DFT results

Compound  Symmetry  Theory  Remark  r2SCAN activation energy for H2 dissociation from the gas phase [eV]
BaPt2Ga2(110)  P2_1/c, monoclinic  r²SCAN  on (110), nearest to Pt  0.06